According to DFT-r2SCAN, a Br substitutional on B (BrB) in AlB2-type ZrB2 (P6/mmm) (sublattice concentration 1/16) has a density of states within about 0.4 eV of the Fermi energy of 0.203 states/eV per atom. At the DFT-PBEsol level, a Zn substitutional on Ni (ZnNi) in CaNi4Ga8 (C2/m) (sublattice concentration 1/8) shows a density of states within about 0.4 eV of the Fermi energy of 0.343 states/eV per atom. At the DFT-PBEsol level, a neutral Hf vacancy in rock-salt HfC (Fm-3m) (54-atom cell) (remark: doubtful: the cell's symmetry or starting geometry may have kept it from a lower structure) shows a density of states within about 0.4 eV of the Fermi energy of 0.222 states/eV per atom. At the DFT-PBEsol level, a neutral Ba vacancy in Ba2CuGa3Al4 (P-4m2) (30-atom cell) shows a density of states within about 0.4 eV of the Fermi energy of 0.394 states/eV per atom. According to DFT (LDA), a Mo substitutional on Ta (MoTa) in C15 TaCr2 (doped with 25% molybdenum) has a density of states within about 0.4 eV of the Fermi energy of 1.208 states/eV per atom. At the optB88-vdW level, SrPt2Zn4 (P42/mnm) shows a density of states within about 0.4 eV of the Fermi energy of 0.289 states/eV per atom. According to DFT-HSE06, La substituting for Ca in CaYNi2As2 (P-3m1) (1 in 4) has a density of states within about 0.4 eV of the Fermi energy of 0.258 states/eV per atom. At the HISS level, a Si substitutional on Bi (SiBi) in AuBiOS (Cmme) (sublattice concentration 1/8) shows a density of states within about 0.4 eV of the Fermi energy of 0.081 states/eV per atom. At the HISS level, Ta5WCN5 (Pm) shows a density of states within about 0.4 eV of the Fermi energy of 0.097 states/eV per atom. At the DFT (LDA) level, a Pb substitutional on Al (PbAl) (site 2 of 3) in In3Al3P5Sb (P3m1) (sublattice concentration 1/12) shows a density of states within about 0.4 eV of the Fermi energy of 0.097 states/eV per atom. At the DFT (LDA) level, a Ta substitutional on Zr (TaZr) in ZrMoS2Te2 (Cm) (doped with 25% tantalum) shows a density of states within about 0.4 eV of the Fermi energy of 0.642 states/eV per atom. According to DFT-PBEsol, a neutral native S interstitial (S(i)) in TaNb4Se2S2 (C2/m) (supercell size: 27 atoms) has a density of states within about 0.4 eV of the Fermi energy of 0.500 states/eV per atom.